Simulation summary

We ran DFT (PBEsol) on a silver-on-nickel substitution (9-fold site) in tetragonal Mg3Ni4Ti (P4/mmm) (1 in every 16 substituted) and found that its electronic density of states near the Fermi level (within about 0.4 eV) is 0.631 states/eV per atom. When monoclinic HfSi2 (hafnium disilicide) (C2/c) is calculated with optB88-vdW, the electronic density of states near the Fermi level (within about 0.4 eV) is 0.267 states/eV per atom. We ran r2SCAN meta-GGA on orthorhombic ordered RuCl2.5I0.5 (Amm2) and found that its electronic density of states near the Fermi level (within about 0.4 eV) is 0.670 states/eV per atom. When orthorhombic Co3PtSn2U4 (Amm2) is calculated with r2SCAN+SOC (remark: doubtful), the electronic density of states near the Fermi level (within about 0.4 eV) is 1.356 states/eV per atom, the maximum local spin moment is 1.629 μB and the largest orbital moment magnitude on any atom is 0.969 μB. We ran MVS on MgPrPtIn3 (Pmma) and found that its electronic density of states near the Fermi level (within about 0.4 eV) is 0.453 states/eV per atom, its spin polarization near the Fermi level is 63.83 % and its maximum local spin moment is 2.143 μB. When orthorhombic ordered Mg0.75Cd0.25Pt (Fmmm) is calculated with r2SCAN meta-GGA, the electronic density of states near the Fermi level (within about 0.4 eV) is 0.228 states/eV per atom. We ran DFT (PBEsol) on hexagonal Ga5PdSc3 (P-62m) and found that its electronic density of states near the Fermi level (within about 0.4 eV) is 0.296 states/eV per atom, its arithmetic mean of the Voigt and Reuss shear moduli is 69.76 GPa, its polycrystalline Young's modulus (Hill) is 171.9 GPa, its c11 is 186.7 GPa, its c12 is 59.78 GPa and its c13 is 72.08 GPa. We ran r2SCAN meta-GGA on a ruthenium-on-iron substitution (site 3 of 5) in monoclinic Co3Fe5Pt8 (Pm) (1 in every 10 substituted) and found that its electronic density of states near the Fermi level (within about 0.4 eV) is 0.588 states/eV per atom, its spin polarization near the Fermi level is -34.34 %, its net spin magnetic moment per cell is 48.25 μB and its maximum local spin moment is 3.388 μB.